DFT results

[TASK] a Ge vacancy near the interface of SiO2 on Si0.5Ge0.5(001) strained to Si, 9.1 Å into the Si0.5Ge0.5 from interface 2, at a site bonded to 2 Ge + 2 Si (remark: one site in one model; shallow levels aren't counted; a nearby site is lower; a lower state of another sort isn't counted): q(EF = E_VBM), Si₀.₅Ge₀.₅ = 0.00 e, most stable defect charge when the Fermi energy is at the bottom of the Si₀.₅Ge₀.₅ conduction band = -2 e